Calculated properties

Mn5(TeO3)4Cl2 (P2_1/c, monoclinic)
functional: r2SCAN+U+rVV10
formation energy per atom: -1.6 eV atom⁻¹

CuMg2GaS4 (I-42m, tetragonal), copper monovacancy
functional: r2SCAN with HSE06 band edges
remark: further charges may be stable
ZPL of the conduction-band-to-defect transition (initial charge state 0): 2.41 eV
reorganization energy for electron capture by the q = 0 defect: 0.23 eV
mean energy of the phonons coupled to electron capture by a center of charge 0: 35 meV
lower-bound estimate of the Huang–Rhys parameter S for electron trapping in charge state 0: 6.6
classical barrier height E_b for radiationless electron capture at defect charge 0: 5.15 eV
emission peak energy for radiative electron capture in charge state 0: 2.18 eV

Cd3SeS2 (Fdd2, orthorhombic), sulfur on the selenium site
functional: DD-RSH-CAM
remark: further charges may be stable
transition level ε(0/+2) measured from the VBM: 0.00 eV
transition level ε(0/+2) measured down from the CBM: 2.42 eV

β-Ga2O3, copper-for-gallium substitution, site multiplicity 4, Wyckoff letter i, coordinates 0.34, 0, 0.19
functional: HSE06
remark: further charges may be stable
transition level ε(−1/0) measured from the VBM: 2.05 eV
transition level ε(−1/0) measured down from the CBM: 2.16 eV

ordered Cd0.25Zn0.75S (P-43m, cubic), zinc self-interstitial
functional: r2SCAN with HSE06 band edges
remark: further charges may be stable
transition level ε(0/+2) measured from the VBM: 2.62 eV
transition level ε(0/+2) measured down from the CBM: 0.32 eV

ordered Mg0.25Hg0.25Zn0.5Se (I-42m, tetragonal), (102) surface, top layer MgHgZn2Se4, then MgHgZn2Se4, from the bulk band edges
functional: HSE06
E_vac − E_VBM: 6.3 eV

AgRuO3 (R-3, rhombohedral), (01-12) surface, top layer O, then Ru
functional: r2SCAN
specific surface energy: 1.0 J/m²

Bi2S6O21 (P-1, triclinic)
functional: r2SCAN+rVV10
calculated E_g^dir (with SOC): 3.90 eV

Nb5Ge0.75Ga2.25 (I4/mcm, tetragonal), substitutionally disordered alloy
functional: r2SCAN
atomic volume: 17 Å^3/atom

PbTaS2 (P6_3/mmc, hexagonal), (10-10) surface, top layer Ta, then Pb2S4
functional: r2SCAN
out-of-plane displacement of outer tantalum atoms (positive away from the slab centre): -0.31 Å

Ba2Ag(PO4)2 (C2/m, monoclinic), (20-1) surface, top layer Ba, then O
functional: r2SCAN
specific surface energy: 0.5 J/m²

Eu5Sn3H (I4/mcm, tetragonal), (001) surface, top layer half a layer of SnH, then 2 Eu
functional: r2SCAN
E_vac − E_F: 3.4 eV

Pr2TiO5 (Pnma), (110) surface, ending in half a plane of O over Pr, Pr, Ti, 3 O, 3 O, Ti, Pr, Pr, 4 O and Pr
functional: r2SCAN
remark: 4f levels left out
mean of the two principal surface stresses (tension positive): 1.0 N/m

CaLaPt (F-43m, cubic), neutral lanthanum monovacancy, La-rich conditions
functional: r2SCAN
formation enthalpy: 0.7 eV

CoSn (P6/mmm, hexagonal), isolated Si impurity
functional: r2SCAN
remark: it replaces Sn
E_sol at the solubility limit: 0.76 eV
relaxation volume ΔV_rel: -10.1 Å³ per solute atom

Bi2O3 (P2_1/c, monoclinic), sulfur-for-oxygen substitution, 4e site (0.07, 0.13, 0.82)
functional: r2SCAN with HSE06 band edges
remark: further charges may be stable
ZPL of the conduction-band-to-defect transition (initial charge state +2): 2.18 eV
reorganization energy for electron capture by the q = +2 defect: 1.83 eV
mean energy of the phonons coupled to electron capture by a center of charge +2: 16 meV
lower-bound estimate of the Huang–Rhys parameter S for electron trapping in charge state +2: 116.1
classical barrier height E_b for radiationless electron capture at defect charge +2: 0.02 eV

6H-perovskite Ba3NiIr2O9, neutral oxygen monovacancy, Wyckoff site 12k, x = 0.17, y = 0.34, z = 0.58, oxygen-rich growth
functional: r2SCAN+U
formation enthalpy: 3.0 eV

orthorhombic perovskite YInO3, (001) surface, top layer 2 O, then O, from the bulk band edges
functional: HSE06
E_vac − E_CBM: 2.4 eV

MgAl2O4 (Cmcm, orthorhombic), magnesium on the aluminum site
functional: r2SCAN with HSE06 band edges
remark: further charges may be stable
number of unpaired electrons in the 0 charge state: 1
number of unpaired electrons in the -1 charge state: 0.00

kilchoanite (Ca3Si2O7), neutral oxygen monovacancy, O-rich growth conditions, 8c site at fractional coordinates (0.04, 0.68, 0.67)
functional: r2SCAN
unrelaxed formation energy E_f: 6.16 eV
variation of the total magnetic moment: 0.0 μB

Zr3Co (Cmcm, orthorhombic), (021) surface, top layer Zr, then ZrCo
functional: r2SCAN
out-of-plane displacement of outer zirconium atoms (positive away from the slab centre): -0.38 Å

MgCdTe2 (P-4m2), neutral Te vacancy, Te-rich
functional: r2SCAN+rVV10
unrelaxed formation energy E_f: 4.10 eV
variation of the total magnetic moment: 0.0 μB

olivine-type Mg2GeSe4, fluorine-for-selenium substitution, 8d site (0.17, 0.52, 0.25)
functional: r2SCAN with HSE06 band edges
ZPL energy for hole capture by the 0 charge state: 1.32 eV
Franck–Condon relaxation energy on hole trapping by the 0 charge state: 0.89 eV
mean energy of the phonons coupled to hole capture by a centre of charge 0: 18 meV
lower limit of the Huang-Rhys parameter for hole capture at q = 0: 50.2
classical hole capture barrier (q = 0): 0.05 eV

Sr2ZnF6 (Cmce, orthorhombic), (011) surface, top layer ZnF2 (out of Zn2F6), then half a layer of Sr, 3 F, half a layer of Sr and Zn2F6, from the bulk band edges
functional: r2SCAN
E_vac − E_VBM: 6.7 eV